First-principles data

Ga (Cmcm) by RPBE (remark: not checked against measurements; the phonons aren't converged; the lattice has imaginary phonons at 295 K in one or more functionals) → product ρλ of resistivity and mean free path (constant mean free path, along a) 7.81 ×10⁻¹⁶ Ω m², product ρλ of resistivity and mean free path (constant mean free path, along b) 7.69 ×10⁻¹⁶ Ω m², product ρλ of resistivity and mean free path (constant mean free path, along c) 6.06 ×10⁻¹⁶ Ω m², product ρλ of resistivity and mean free path (constant mean free path, averaged over directions) 7.09 ×10⁻¹⁶ Ω m²
bare (100) face of TiN, reaction RuCp2 → C10H9Ru* + H* (by C-H scission, on the surface's metal atoms; RuCp2 = bis(cyclopentadienyl)ruthenium) at a full inhibitor layer of bis(dimethylamino)dimethylsilane (bound by SiMe2(NMe2)2 → SiC4H12N* + C2H6N*; 1.1 per nm²), slab cell with a surface area of 1.78 nm² by r²SCAN+rVV10 → reacting C-H distance at the transition state 1.65 Å, reacting H-Ti distance at the transition state 1.75 Å, reacting C-Ti distance at the transition state 2.19 Å
interstitial H in amorphous Ga-Zn oxide (Ga:Zn = 2:1), 168-atom sample no. 7 by r²SCAN + transition-state theory (remark: a learned potential made the glass; the activation energy is too high, to judge by measurements) → log10 of the defect's diffusivity in cm²/s (at 100 °C, Fermi level at the conduction band minimum, with trapping at charge -1) -16.6, log10 of the defect's diffusivity in cm²/s (at 200 °C, Fermi level at the conduction band minimum, with trapping at charge -1) -13.5, log10 of the defect's diffusivity in cm²/s (at 300 °C, Fermi level at the conduction band minimum, with trapping at charge -1) -11.4, log10 of the defect's diffusivity in cm²/s (at 400 °C, Fermi level at the conduction band minimum, with trapping at charge -1) -9.9
ruthenium atom replacing aluminum at the Σ3 [11̄0](111) symmetric tilt grain boundary in RhAl of CsCl type, solute at its minimum-energy site, area per solute 0.61 nm² by DFT-r2SCAN → shortest Ru-Al distance from the solute 2.32 Å, shortest Ru-Rh distance from the solute 2.61 Å, Hirshfeld magnetic moment of the Ru solute 1.85 μB, Voronoi volume of the Ru solute 14.5 Å³